With r2SCAN+rVV10, we obtain for cubic Ba$_{4}$Fe$_{6}$O$_{12}$(SeO$_{4}$) (I$\bar{4}$3m) a maximum local magnetic moment of 3.47 μ_B, a saturation magnetisation μ_0M_s of 0.00 T and an energy of the lowest non-ferromagnetic order relative to the ferromagnetic state of -501 meV per magnetic atom.

With HSE06 with spin-orbit coupling, we obtain for Ag2ZnGeS4 (Pc) an offset of the lowest direct bandgap above the fundamental bandgap (HSE06 hybrid functional with spin–orbit interaction) of 0.00 eV and a decrease in the HSE06 bandgap on including SOC of 0.01 eV.

Calculations on hexagonal Sr$_{3}$Ca$_{2}$As$_{3}$ (P6$_{3}$/mcm) with r2SCAN+rVV10 (remark: the magnetic order is undecided) yield a maximum local magnetic moment of 0.06 μ_B, a saturation magnetisation μ_0M_s of 0.05 T and an abs(P(E$_{F}$)) of 29 %.

Calculations on rhombohedral ordered Sr$_{0.5}$Ca$_{0.5}$O (R$\bar{3}$m) with a fit to the RPA's screening (on r2SCAN's bands) yield an inverse screening length of 1.42 Å⁻¹.